Computed values

crystal, symmetry, case, expt., theory, remark, result
a-SiO2 with 4.1 surface OH sites per nm², -, "band of the O-H stretch of hydrogen-bonded OH bonded to Si (the higher in wavenumber of 2 such; one mode per cell) at the reacting site before the step (O)2Hf(NEtMe)2* + H2O → (O)2Hf(NEtMe)(OH)* + HNEtMe (earlier: Hf(NEtMe)4 binds at O-H and loses NEtMe as HNEtMe, then the grafted group loses NEtMe as HNEtMe to another O-H), cell area 1.5 nm²", -, rev-vdW-DF2, "not checked against measurements; one small patch, and a learned potential made the glass", infrared intensity per cell for polarization perpendicular to the surface 1.9 km/mol
the reaction Al(N(CH3)2)3* → Al(N(CH3)2)2* + N(CH3)2* on Al/Ni-terminated NiAl(110) precovered with 3.7 PF3 per nm², -, 1.64 nm² cell, -, harmonic transition-state theory on r2SCAN+rVV10//rev-vdW-DF2, "the same calculation in rev-vdW-DF2 missed its lab check on clean surfaces' barriers; may be too fast, as any rise to the separated fragments isn't counted", "log10 of the probability of reaction per impinging gas molecule at 300 °C, provided the layer does not block it -1.9"
gas-phase protolysis of Si(CH3)3(N(CH3)2) by PH3 to CH3N(CH3)Si(CH3)2PH2 + CH4, -, -, -, transition-state theory with Eckart tunneling on ωB97M-V//ωB97X-D3(BJ), this method missed its lab check on rates, "log10 k at 100 °C (high-pressure limit, k in cm³ molecule⁻¹ s⁻¹) -52.1; log10 k at 200 °C (high-pressure limit, k in cm³ molecule⁻¹ s⁻¹) -44.1; log10 k at 300 °C (high-pressure limit, k in cm³ molecule⁻¹ s⁻¹) -38.9; log10 k at 400 °C (high-pressure limit, k in cm³ molecule⁻¹ s⁻¹) -35.2"
ZnSnO3 with an amorphous structure, -, "reaction Sn-O + H2 → Sn-H + H-O of one molecule with one Sn-O bond, reaction at one typical 2.18 Å bond, where the attacked Sn has 6 O ligands and the departing O binds 1 Zn and 2 Sn at 96° and 118° to that bond", -, rev-vdW-DF2 on r2SCAN+rVV10 geometries, the same calculation in r2SCAN+rVV10 missed its lab check on reaction energies; a learned potential made the glass; the search is unsure in glasses with a metal; reducing the cations instead may be far more favourable; the molecule falls apart with no barrier, energy of the product minus that of the free molecule plus the empty glass 1.23 eV
zinc-blende InSb, F-43m, Er on In's site, -, hybrid DFT (HSE06), this method missed its lab check, only stable charge state 0.00 e
diamond cubic Si, -, "Ni(i)–Sn(Si), charge +1, spin 1/2, about Cs symmetry, nucleus: Ni with 5 Si at 2.26 to 2.38 Å and 1 Sn at 2.52 Å, part of the defect and with the most spin", -, PBEsol on HSE06 geometries, "transition-metal guests' couplings missed their lab check; sensitive to the k-mesh; much of the isotropic part may be the PAW potential's error; the orbital term is left out, and may be large", A_iso(⁶¹Ni) 10.9 MHz
pristine InP(110), -, "surface In atom (bonded to 3 P, and to C of the adsorbate; level with the adsorbate-free surface's top heavy atom) beside the adsorbed product of the step AlMe3 → AlMe2* + Me*, surface coverage 0.68 nm⁻²", -, r2SCAN ΔSCF on r2SCAN+rVV10 geometries, "its lab check passed, but had no case like this; its calibration, in a metal, may not carry over; the product may have lower forms", "EB(In 3d5/2) (adsorbate-free surface E_vac = 0, calibrated to one experimental line) 448.90 eV"
an O vacancy with 2 N in place of 2 O beside it near the interface of monoclinic HfO2(001) on amorphous SiO2, -, 0.2 Å into the monoclinic HfO2 from interface 1, -, TASK, one site in one model; a metastable level in HSE06; involves a charge at which two N have bonded as N2 or its anion; the defect moves or rebonds away from this site; a nearby site is lower; a lower state of another sort isn't counted; includes a wider rearrangement of the stack; the same calculation in HSE06 missed its lab check, "Et − EV (+5/+4, m-HfO2) 2.14 eV"
the transition state of the gas-phase insertion MoHCp(CO)3 + SiCl2 → Mo(SiHCl2)Cp(CO)3, -, singlet path, -, ωB97X-D3(BJ), -, length of the breaking Mo–H bond 1.90 Å; MBO(Mo–H) for the breaking bond 0.33; Mo-Si distance (forming bond) 2.73 Å; Mo–Si Mayer bond order (forming bond) 0.54; Si-H distance (forming bond) 1.59 Å; Si–H Mayer bond order (forming bond) 0.59
the reaction SiH3Cl* → SiH3* + Cl* on Si-terminated tetragonal WSi2(112) precovered with 14.5 Si per nm², -, 1.24 nm² cell, -, rev-vdW-DF2, this method missed its lab check on clean surfaces' barriers; the search may have missed a lower arrangement of the layer, "transition-state energy referenced to the vapor-phase reactant -0.01 eV; ΔEa,app (covered − clean), with gas-phase reference states 0.05 eV"
beta-Si3N4, P63/m, "Si on N's site next to interstitial H, on the N site with 3 Si neighbours at a mean 1.74 Å, net spin 0 μB at charge 0 and 1 μB at charge -1", -, HISS + one-dimensional multiphonon theory with HSE06 coupling, "one charge is never the lowest (negative U); one vibration describes it poorly; other routes probably dominate; such values missed their lab check badly, and real capture can be far faster", "direct nonradiative multiphonon electron capture cross section at room temperature, initial charge state 0 7.7e-17 cm²"
H_i in the interface region of HfO2 on Ga-terminated GaAs(001), -, "5.4 Å into the GaAs from interface 2, the lower cation-terminated (001) face of GaAs against HfO2, bonded to 1 As + 1 Ga at charge +1, bonded to 1 Ga at charge -1", -, DFT (r2SCAN), one site in one model; shallow levels aren't counted; its depth differs with its charge, stable charge state at the VBM of GaAs 1 e; charge state with the lowest formation energy for EF at the CBM of GaAs -1 e
"phosphosilicate glass (P/Si molar ratio 0.125, simulated as Si32P4O74)", -, "reaction P=O + HCl → P(Cl)-OH of one molecule with one P=O bond, at one representative 1.45 Å bond, attacked P with P–O bond lengths of 1.45, 1.57, 1.57 and 1.58 Å, double-bonded O bound to 1 P", -, r2SCAN+rVV10, the glass is a bond-switching model, "zero-point energy correction to the pre-reaction complex energy (relative to the free gas and the empty glass) 0.06 eV; zero-point correction to ETS, with the free gas and the empty glass as reference 0.11 eV; zero-point vibrational energy correction to the reaction energy (isolated molecule and bare glass as reactants) 0.16 eV"
corundum-type Ga2O3, -, point defect Ir(Ga), "Ga2O3 (C2/m): defect level below the conduction band 2.25 eV (single crystal, for Ir, deep donor, Ir3+/Ir4+, Ga(II) site, optical threshold, photoinduced IR absorption)", DD-RSH-CAM, "spin-orbit coupling matters here, and is left out; less sure for a partly filled d or f shell; the host's gap may be too wide", E(+3/+2) - E_VBM 1.39 eV; E_CBM - E(+3/+2) 4.50 eV; E(+2/+1) - E_VBM 2.10 eV; E_CBM - E(+2/+1) 3.79 eV; E(+1/0) - E_VBM 3.10 eV; donor ionization energy (+1/0) 2.79 eV
near-interface O vacancy in a-SiO2/β-Ga2O3(010), -, "4.3 Å from interface 1 in a-SiO2, coordinated by 2 Si", -, hybrid DFT (HSE06), one site in one model; a nearby site is lower; a lower state of another sort isn't counted; not converged with the cell's size; this method missed its lab check, "Hubbard U of the defect level, U_eff, with q = +1 as the middle charge state -2.01 eV"
"surface-fluorinated wurtzite ZnO(10-10), θ(F) = 11.9 nm⁻²", -, "ligand transfer F* + GeCl4 → Cl* + GeFCl3, which hands Cl to a top Zn atom (originally bonded to 4 F and 1 O), 1.34 nm² surface cell", -, RPBE//r2SCAN+rVV10, "not checked against measurements; the surface is metastable, as it has a lower form", E(most strongly bound state found) − E(separated reactants) 0.16 eV; E(separated products) − E(most strongly bound state found) -0.48 eV